{"compound": "PbCaNb₂O₆", "space_group": "P4/mmm", "method": "DFT-PBEsol", "ΔE_f [eV per atom]": -2.46}
{"compound": "NbSeTe", "space_group": "P6₃mc", "method": "DFT (LDA)", "remark": "doubtful: it includes the strain energy of another functional's geometry", "ΔE_f [eV per atom]": -0.63}
{"compound": "Hf₂TiSiO₈", "space_group": "Cmm2", "method": "DFT-PBE", "ΔE_f [eV per atom]": -3.10}
{"compound": "Pb₂SnS₄", "space_group": "Ama2", "method": "PET-MAD-S 1.6 (machine-learned potential)", "ΔE_f [eV per atom]": -0.60}
{"compound": "CdSe₅", "space_group": "Pmn2₁", "method": "PBE+D4", "ΔE_f [eV per atom]": 0.08}
{"compound": "delafossite copper indium oxide", "space_group": "R3̄m", "method": "PBEsol+D3(BJ)", "remark": "doubtful: it includes the strain energy of another functional's geometry", "ΔE_f [eV per atom]": -1.13}
{"compound": "Sr₃HfTiO₇", "space_group": "I4mm", "method": "DFT-PBE", "remark": "doubtful: it includes the strain energy of another functional's geometry", "ΔE_f [eV per atom]": -3.15}
{"compound": "Mo₄InS₈", "space_group": "F4̄3m", "method": "DFT-PBE", "remark": "doubtful: it includes the strain energy of another functional's geometry", "ΔE_f [eV per atom]": -0.78}
{"compound": "Sc₃B₅N₈", "space_group": "P3m1", "method": "DFT (LDA)", "remark": "doubtful: it includes the strain energy of another functional's geometry", "ΔE_f [eV per atom]": -0.97}
{"compound": "CoCu₃", "space_group": "Cmmm", "method": "vdW-DF-C09", "remark": "doubtful: it includes the strain energy of another functional's geometry", "ΔE_f [eV per atom]": 0.12}
{"compound": "CoNi₂Pd₂", "space_group": "R3m", "method": "AM05", "remark": "doubtful: it includes the strain energy of another functional's geometry", "ΔE_f [eV per atom]": 0.08}
{"compound": "rock-salt SiC", "space_group": "Fm-3m", "measured": "SiC (β, cubic, F-43m): formation enthalpy = -65.3 kJ/mol, or -0.338 eV/atom (298 K)", "method": "DFT (LDA)", "remark": "doubtful: it includes the strain energy of another functional's geometry", "ΔE_f [eV per atom]": 0.38}